First-principles data

With HSE06 + SOC, we obtain for α-sodium antimony disulfide an undoped Seebeck coefficient along the best-conducting direction at 900 K of -120 uV/K, a thermopower S at 900 K (undoped, direction of second-highest electrical conductivity) of -211 uV/K and a Seebeck coefficient α without doping (third most conductive axis, T = 900 K) of 771 uV/K.
Calculations on tetragonal CaRh2Si2 (calcium rhodium silicide) (I4/mmm) with HSE06 + SOC yield a Seebeck coefficient S of the undoped material at 300 K of 1 uV/K, a Seebeck coefficient S of the undoped material at 600 K of 2 uV/K and a Seebeck coefficient S of the undoped material at 900 K of 3 uV/K.
With HSE06 + SOC, we obtain for rock-salt lanthanum arsenide (Fm-3m) a Seebeck coefficient S of the undoped material at 300 K of -34 uV/K, a Seebeck coefficient S of the undoped material at 600 K of -45 uV/K and a Seebeck coefficient S of the undoped material at 900 K of -45 uV/K.
With r2SCAN + SOC, we obtain for cubic Y2ZnSe4 (yttrium zinc selenide) (Fd-3m) (remark: The undoped crystal's own electrons and holes change the coefficient by 10 μV/K or more up to 10¹⁸ per cm³ at 600 K and up to 10¹⁹ at 900 K, and the second set's often at heavier doping and lower temperature too. Those values, of which some even have their sign reversed, hang on the gap, and on giving electrons and holes the same relaxation time. r2SCAN usually makes a gap too narrow. HSE06 gives these bands a gap of 0.91 eV) a Seebeck coefficient S of the undoped material at 300 K of -452 uV/K, a Seebeck coefficient S of the undoped material at 600 K of -234 uV/K and a Seebeck coefficient S of the undoped material at 900 K of -165 uV/K.